Computed values

crystal & symmetry & method & remark & mixing energy relative to SnTe and SnSe in the Fm-3m structure [meV/atom] \\
\hline
ordered SnTe0.5Se0.5 & #123 & PET-OMAD-S (machine-learned potential) & doubtful: the cell and its end members may not have kept one structure & 34.12 \\